When the initial uptake of tricarbonyl(2,3-dimethylbutadiene)ruthenium after the inhibitor butanal (100 Pa; a full layer wherever it stays) on bare TiN(100) substrate compared with an amorphous Si3N4 substrate exposing 4.3 NH2 and 4.3 NH sites per nm² (precursor pressure of 10 Pa) is calculated with transition-state theory on optB88-vdW//r2SCAN+rVV10 (no better than guessing on published processes) (remark: r2SCAN+rVV10 missed its lab check on sticking probabilities; first steps on ideal surfaces, not a film's selectivity; one patch of a glass that a learned potential made; the slab has a lower form; this approach missed its lab check on selectivity; uptake on TiN(100) is rough), the log10 of the uptake rate on TiN(100) over that on Si3N4 (150 °C) is -20.0, the log10 of the uptake rate on TiN(100) over that on Si3N4 (250 °C) is -16.8 and the log10 of the uptake rate on TiN(100) over that on Si3N4 (350 °C) is -14.6.
When gaseous [CuF]2 is calculated with PBE0-D3(BJ), the shortest Cu-F distance (centre to ligand) is 1.729 Å, the longest Cu-F distance (centre to ligand) is 1.905 Å, the intrinsic atomic orbital charge on the central Cu is 0.69 e, the Bader charge on the central Cu is 0.65 e and the distance between the two central atoms is 2.378 Å.